Crystal  Space group  Case  Functional  Remark  Result
HfSSe (S/Hf/Se, bottom to top) atop monolayer HfSe₂, AbC BaC stacking  -  site letters run upward, cations lowercase and anions uppercase, layers constrained to equal in-plane lattice constants  rev-vdW-DF2  not checked against measurements  E_VBM − E_vac (top side) -5.642 eV; conduction band minimum relative to the top vacuum level -5.259 eV
AlAs  F-43m  in uniaxial strain normal to (110), lateral lattice held  r2SCAN meta-GGA  -  small-strain constrained modulus 145 GPa
a-SiC:H with 42 at.% H (modeled as Si₄₀C₄₄H₆₀)  -  reaction Si-C + H2S → Si-SH + H-C of one molecule with one Si-C bond, for one 1.9 Å bond chosen for a low-energy transition state, attacked Si bonded to 4 C, leaving C bonded to 4 Si at 86°, 121° and 122° to that bond  r²SCAN+rVV10  this method missed its lab check on reaction energies; the glass is a bond-switching model  ΔrE relative to the infinitely separated molecule and glass, negative if exoergic 1.24 eV
F⁻-mediated aqueous Si-O bond scission in Si(CH₂CH₂CF₃)(CH₃)₂-OSiH₃, modelling a silylated oxide or a low-k film  -  explicit solvation by 3 further H2O, 1 mol dm⁻³ etchant, by an associative mechanism  ωB97M-V/SMD//B3LYP-D4  this method missed its lab check  ΔE_elec of the reactant complex vs. separated reactants -31.7 kJ mol⁻¹; electronic energy of TS1 (Si–F bond formation) relative to the isolated reactants 11.2 kJ mol⁻¹; Eel(adduct intermediate) − Eel(separated reactants) -0.2 kJ mol⁻¹; electronic energy change from the isolated reactants to transition state 2 (Si-O bond dissociation) 2.0 kJ mol⁻¹; electronic energy of the product complex relative to the isolated reactants -5.7 kJ mol⁻¹
amorphous In-Ga-Zn oxide (In:Ga:Zn = 1:3:6)  -  Zn atom (bonded to 4 O; 3.65 Å from the defect) at an O vacancy holding one H (charge +1; as H on metal; the missing O was bonded to 4 Zn; nearest metals Zn at 1.8 Å, Zn at 2.1 Å, Zn at 2.7 Å, Zn at 2.8 Å and Ga at 3.5 Å)  r2SCAN meta-GGA  such values missed their lab check; a learned potential made the glass  nuclear quadrupole coupling constant C_Q of ⁶⁷Zn 25.3 MHz; EFG asymmetry parameter η 0.77
pristine molybdenum (110) substrate  -  C atom (in C10H9Ni; bonded to H and 2 C, and to 2 Mo of the surface) of reacted NiCp2 (split into C10H9Ni (on Mo) and H (on Mo)), adsorbed at an areal density of 0.89/nm²  PBEsol ΔSCF on r²SCAN+rVV10 geometries  not checked against measurements; other products may be lower  work-function-corrected C 1s binding energy shift vs. C with 4 bonded H neighbours in CH₄ vapour (Φ of the adsorbate-free surface added) -1.97 eV
gaseous In(acac)  -  name: (acetylacetonato)indium  G0W0@ωB97X-D3(BJ)//ωB97X-D3(BJ)  not checked against measurements  binding energy of occupied level 2 counted down from the HOMO, degenerate levels counted once 8.6 eV; binding energy of occupied level 3 counted down from the HOMO, degenerate levels counted once 9.6 eV; binding energy of occupied level 4 counted down from the HOMO, degenerate levels counted once 11.3 eV; binding energy of occupied level 5 counted down from the HOMO, degenerate levels counted once 12.2 eV; binding energy of occupied level 6 counted down from the HOMO, degenerate levels counted once 12.9 eV; binding energy of occupied level 7 counted down from the HOMO, degenerate levels counted once 13.6 eV
transition state of the gas-phase ligand metathesis of MoO(CH₃)₂Cl₂ with Al(CH₃)₃ yielding MoO(CH₃)₃Cl and Al(CH₃)₂Cl  -  on the singlet potential energy surface  ωB97X-V  -  forming Al–Cl bond length 2.42 Å; MBO of the forming Al–Cl bond 0.37
As-vacancy defect near the interface of pseudomorphically strained In₀.₅Ga₀.₅As on InP(001)  -  0.8 Å from interface 1 on the In₀.₅Ga₀.₅As side, at a site with 1 Ga and 3 In nearest neighbours  r2SCAN meta-GGA  one site in one model; shallow levels aren't counted  sole stable charge state within the In₀.₅Ga₀.₅As band gap 1 e
clean InP(110)  -  surface In atom (bonded to 3 P, and to N of the adsorbate; 0.2 Å below the adsorbate-free surface's top heavy atom; one of 2 alike) beside reacted Sn(NMe2)4 (split into C6H18N3Sn (on In) and C2H6N (on P)), adsorbed at an areal density of 0.68/nm²  HSE06 ΔSCF on r²SCAN+rVV10 geometries  its lab check passed, but had no case like this; its calibration, in a metal, may not carry over; other products may be lower  EB(In 3d5/2) (adsorbate-free surface E_vac = 0, calibrated to one experimental line) 449.20 eV
Al at the coincidence interface of Ru(0001) with Si-terminated 3C-SiC(111)  -  one solute atom per 0.76 nm², matched at 4:3 surface cells, rotated by 30°, SiC strained by 1.4% and 1.4%  DFT (PBEsol)  the same calculation in r2SCAN missed its lab check; an idealized interface, with no sites tried inside the SiC; a lower, rearranged form on a fracture surface isn't counted  Δ(2γ_int) per solute atom in the Rice-Wang model, solute on the Ru fracture surface (negative = embrittling) -0.57 eV
amorphous multicomponent oxide with In, Ga and Zn cations in a mole ratio of 2:1:3  -  O atom (bonded to 2 In and 2 Zn; 3.05 Å from the defect) at an O vacancy holding one H (charge +1; as H on metal; the missing O was bonded to 4 In; nearest metals In at 2.1 Å, In at 2.2 Å, In at 2.4 Å, In at 2.7 Å and Zn at 3.0 Å)  r2SCAN meta-GGA  not checked against measurements; a learned potential made the glass; without the cell's charged background, about 0.2 eV higher per unit of positive charge; with the core hole its sign may differ  initial-state O 1s core-level shift (CLS) from the mean O binding energy in the defect-free film -0.26 eV; initial-state O 1s core-level shift (CLS) from the same atom's binding energy in the pristine structure 0.19 eV
a-SiO₂ (normal density, bond-switching model)  -  reaction Si-O + HCl → Si-Cl + H-O of one molecule with one Si-O bond, for one representative 1.61 Å Si–O bond, attacked Si coordinated by 4 O, leaving O by 2 Si, Si–O–Si angle 146°  r²SCAN+rVV10  this method missed its lab check on reaction energies; the glass is a bond-switching model; the attacked bond doesn't fully break  ΔrG at 25 °C and gas partial pressures of 1 bar each 1.75 eV; ΔrG at 400 °C and gas partial pressures of 1 bar each 2.34 eV; ΔrG at 900 °C and gas partial pressures of 1 bar each 3.08 eV
the aqueous cleavage of the Si-C bond of SiF3-CH2SiH3 (a cluster model of SiC or SiCO) by F⁻ with NH4⁺  -  3 further explicit waters, etchant at 1 mol/L, its parts already together, associative path  ωB97M-V/C-PCM//B3LYP-D4  this method missed its lab check  Gibbs free energy of association of the separated reactants into the reactant complex at 25 °C 51.0 kJ mol⁻¹; Gibbs energy of the first transition state relative to the separated reactants (Si-F forms and Si-O forms, 25 °C) 81.8 kJ/mol; free energy ΔG of the reaction intermediate referenced to infinitely separated reactants (adduct, 25 °C) 10.7 kJ mol⁻¹; ΔG of TS2 vs. separated reactants (Si–C cleavage + H transfer, 25 °C) 115.4 kJ mol⁻¹; ΔGPC relative to isolated reactants (T = 25 °C) -103.7 kJ mol⁻¹
cubic yttrium oxide  Ia3̄, No. 206  vanadium-on-yttrium substitution, yttrium site having 6 oxygen neighbours, mean distance 2.28 Å, excess of spin-up over spin-down worth 1 μB at charge +1 and 2 μB at charge 0  HISS  this method missed its lab check  (0/1+) thermodynamic transition level above the valence band edge 2.73 eV; (0/1+) thermodynamic transition level below the conduction band edge 3.69 eV
PtAl2  Fm-3m  free-standing 2.29 nm thick (110) film, 11 atomic layers, 300 K, current along [001]  r2SCAN meta-GGA  not checked against measurements  ballistic conductance per unit width for a Fermi level shift of -0.2 eV 21.4 G₀/nm; ballistic conductance per unit width for a Fermi level shift of -0.1 eV 21.8 G₀/nm; ballistic conductance per unit width for a Fermi level shift of +0.1 eV 19.5 G₀/nm; ballistic conductance per unit width for a Fermi level shift of +0.2 eV 18.7 G₀/nm